Compound  Symmetry  System  Method  Remark  Result
Ba2LaRuO6  P-1  neutral Ba vacancy, 30-atom cell  r²SCAN  not the ground state  net spin moment of the cell 7 μB; largest spin moment on one atom 1.542 μB
YRhAu2  I-4m2  neutral Xe at an interstitial site, 32-atom cell, from the pure elements  r2SCAN+D3(BJ)  doubtful: it includes the strain energy of another functional's geometry  formation energy 7.3 eV
Ti4CSb2P  P-3m1  Pb at the Sb position, 1 in 8  revTPSS  -  density of states within about 0.4 eV of the Fermi level 0.621 states/eV per atom
La2AuGe  -  (110) film, about 10 Å thick (on the ordered crystal's own axes), with Ce for the outermost La  GGA-PBEsol  -  work function 3.0 eV
ScAgZn2(110) slab  F-43m  11.3 Å film  HSE06  doubtful: it includes the strain energy of another functional's geometry  surface energy 1.2 J/m²
beta-NiAl  -  Hf at the Al position, 3.12% Hf  r²SCAN  -  lattice constant a 2.875 Å; mean distance from the doped site to its 8 nearest neighbours 2.551 Å; change in volume per atom 1.190 %
MnFe6Ga  P-6m2  neutral He at an interstitial site, 24-atom cell  GGA-PBEsol  doubtful  density of states within about 0.4 eV of the Fermi level 1.006 states/eV per atom; spin polarisation near the Fermi level 0.56 %; net spin moment of the cell 18.86 μB; largest spin moment on one atom 2.502 μB
PdNiGe  P4/nmm  Ga substituting for Ni, 25% Ga  r²SCAN  -  density of states within about 0.4 eV of the Fermi level 0.521 states/eV per atom
Zn2PAt  I-42d  -  mBEEF  -  electron effective mass 0.12 electron masses
Sr4Ti2MoRuO12  I4/mmm  -  GGA-PBEsol  -  transverse speed of sound in a polycrystal 4.224 km/s; elastic Debye temperature 612.6 K
ordered Mg0.25Hg0.25Zn0.5Se0.25S0.75  Cm  -  HSE06  -  theoretical band gap 2.3 eV
TaNiGe(100) slab  Pnma  9.3 Å film  GGA-PBEsol  -  surface energy 2.9 J/m²
NiSi2  Fm-3m  Ta at the Ni position, 1 in 8  HSE06  -  density of states within about 0.4 eV of the Fermi level 0.269 states/eV per atom
ordered Hf0.25Zr0.5Ti0.25N(11-20) slab  P-6m2  4.6 Å film  r²SCAN  -  density of states within about 0.2 eV of the Fermi level 0.621 states/eV per atom
α-PbO2-type SnO2  Pbcn  Cu substituting for Sn, 1 in 16  HLE16  -  net spin moment of the cell 3 μB; largest spin moment on one atom 0.735 μB
Sc4IrCu2Al  R-3m  -  r2SCAN+SOC  -  density of states within about 0.4 eV of the Fermi level 0.563 states/eV per atom